hexagonal HfAg₅ (P6̄2m) / PET-OMAD-S (machine-learned potential) (remark: without LO-TO splitting) / maximum zone-center phonon frequency (no LO-TO splitting) 163 cm⁻¹
SbNS2F6 (C2/m), at 3 GPa / r2SCAN+D3(BJ) / calculated band gap Eg 2.53 eV
tetragonal NbTi₃Ge₂ (I4mm) / vdW-DF3-opt2 / mean density of states in a window of roughly ±0.2 eV centred on EF 0.767 states/eV per atom
rhombohedral copper cyanide (R3m) / LDA (remark: doubtful: it relaxed to a cell whose proportions differ from the given one's by over 8%) / calculated smallest direct gap 1.913 eV
hexagonal Ta₂As (P6̄2m) / r²SCAN / volume per atom 16.7 A^3/atom
Ti4Pt3Cu (Pmmm) / EAM (force field) / lowest Γ-point phonon frequency excluding acoustic modes (imaginary reported as negative) 68.14 cm⁻¹
tetragonal CaTaIr₂Al (I4̄m2), cell parameters taken from CaZrIr₂Al / SOGGA11 / calculated band gap Eg 0.00 eV
tetragonal SrPdAuSi₂ (I4̄m2), uniaxial strain ∥ [110]: -1.2% / MACE-MPA-0 (machine-learned potential) / volume per atom 19.4 A^3/atom
orthorhombic TiTa₂Ru (Immm) / GGA-PBEsol (remark: without LO-TO splitting) / maximum zone-center phonon frequency (no LO-TO splitting) 263 cm⁻¹
monoclinic GaSn₃C₃N (Pm) / AM05 / calculated band gap Eg 0.56 eV
tetragonal Ga₄BSb₅ (I4̄) / PET-MAD-S 1.6 (machine-learned potential) / volume per atom 26.3 A^3/atom
Cu3Sn (Pm-3m) / GGA-PBEsol / lowest Γ-point phonon frequency excluding acoustic modes (imaginary reported as negative) 110.3 cm⁻¹